Computed values

- monoclinic HfO2 (space group P21/c), F on O's site next to N on O's site, charge -1, spin 1/2, on the O site with 4 Hf at a mean 2.20 Å and the O site with 3 Hf at a mean 2.08 Å, about C1 symmetry, nucleus: F with 3 Hf at 2.17 to 2.29 Å, part of the defect, 2.17 Å from the atom with the most spin: r2SCAN on HSE06 geometries (remark: in a test radical the isotropic part was over 25% off the all-electron value) Fermi contact hyperfine constant for ¹⁹F 20.3 MHz, b(¹⁹F) in A∥ = a + 2b 6.35 MHz
- α-quartz silica (space group #154), complex formed by a hydrogen interstitial and a magnesium dopant on a silicon site (H(i)–Mg(Si)), total spin moment of 1 μB in the 0 charge state and 0 μB in the -1 charge state: HISS mass-weighted displacement ΔQ between charge states 0 and -1 4.27 amu^½ Å, largest shift in atomic position between the relaxed 0 and -1 charge states 0.65 Å
- amorphous InGaZnO_x (In/Ga/Zn molar ratio 3/1/1), O atom (bonded to 3 In; 3.48 Å from the defect) at an O vacancy (charge 0; the missing O was bonded to 3 In and 1 Ga; nearest metals In at 1.7 Å, Ga at 1.7 Å, In at 2.6 Å, In at 2.8 Å and In at 3.5 Å): HSE06 on r2SCAN geometries (remark: such values missed their lab check; a learned potential made the glass) C_Q (e²qQ/h) of ¹⁷O 6.04 MHz
- bare Ru(0001) vs. a-Ta2O5 (4.7 OH/nm²), initial uptake of tricarbonyl(trimethylenemethane)ruthenium after the inhibitor trimethoxy(propyl)silane (100 Pa; a full layer wherever it stays), precursor partial pressure 10 Pa: transition-state theory on rev-vdW-DF2//r2SCAN+rVV10 (no better than guessing on published processes) (remark: this method missed its lab check on sticking probabilities; first steps on ideal surfaces, not a film's selectivity; one patch of a glass that a learned potential made; the slab has a lower form; this approach missed its lab check on selectivity; uptake on Ru(0001) may be too high; uptake on Ta2O5 may be too high) log10 uptake rate on Ru(0001) minus log10 uptake rate on Ta2O5 at 150 °C 6.5
- pristine Mo(110), W atom (bonded to 6 C, and to Mo of the surface) of intact adsorbed W(CO)6, adsorbed at an areal density of 0.89/nm²: PBEsol ΔSCF on r2SCAN+rVV10 geometries (remark: its lab check passed, but had no case like this; partly dissociated, with a bond stretched by over 18%; its calibration, in a metal, may not carry over; less sure for a transition metal in a compound) W 4f7/2 binding energy (referenced to the Fermi level, calibrated to one measured line) 31.44 eV
- pristine Ru(0001), As atom (bonded to 3 H, and to Ru of the surface) of intact adsorbed AsH3, adsorbed at an areal density of 0.99/nm²: r2SCAN ΔSCF on r2SCAN+rVV10 geometries (remark: not checked against measurements; at best metastable, as a reacted form is lower) ΔBE(As 3d5/2) vs. As bonded to 3 H in gas-phase AsH3, after adding the work function Φ of the adsorbate-free surface -1.43 eV, As 3d5/2 BE shift due to initial-state effects, relative to As with bonds to 3 H in AsH3 vapor, with the adsorbate-free surface's WF added 1.83 eV, relaxation contribution to the As 3d5/2 chemical shift relative to As bonded to 3 H in the free AsH3 molecule, after addition of the adsorbate-free substrate's work function -3.26 eV
- the reaction NH3* → NH2* + H* on Ru/Si-terminated CsCl-type RuSi(110): r2SCAN+rVV10//rev-vdW-DF2 (remark: not checked against measurements) reaction energy relative to isolated adsorbed species, without coadsorbate interactions 0.50 eV
- a regular Si-Si bond near the interface of SiO2 on Si(001) (model 3), 1.6 Å into the Si from interface 1, at a site bonded to 1 O + 3 Si: TASK (remark: one site in one model; shallow levels aren't counted) q for all E_F within the Si band gap 0.00 e
- zinc-blende indium phosphide, niobium dopant on an indium site (Nb(In)): HSE ZPL energy for electron capture by the +1 charge state 0.81 eV, reorganisation energy λ for electron capture by a centre of charge +1 0.16 eV, average phonon energy for electron capture in charge state +1 30 meV, lower limit on the Huang–Rhys factor for electron capture by a center of charge +1 5.3, classical barrier for nonradiative electron capture in the +1 charge state 0.67 eV, emission maximum assuming radiative electron capture by a center of charge +1 0.65 eV
- short-circuited TiN(001)/BaTiO3(001)/TiN(001) heterostructure with BaTiO3 in the tetragonal P4mm phase, 16 cation planes thick, ending in TiO2 below and BaO above, rock-salt TiN strained to fit the film, abrupt single-domain model, polarized away from the top interface: r2SCAN+rVV10 (remark: not checked against measurements; the electrode is strained by up to 6.1%; carriers spilled into the film in r2SCAN+rVV10, so barriers and fields reflect a pinned band edge, not the interface; rough, as the potential in the film isn't linear) electric field in the film perpendicular to the interfaces (positive in the polarisation direction) 1.4 MV/cm
- gas-phase dissociative electron attachment e⁻ + YMe → Y + CH3⁻: ωB97M-V//ωB97X-D3(BJ) (remark: not checked against measurements; an atom's spin-orbit lowering may be too small) thermochemical onset at 0 K 2.78 eV
- gaseous Cu(OH)⁻, doublet, anion of: hydroxocopper: ωB97X-D3(BJ) distance between Cu and O 1.879 Å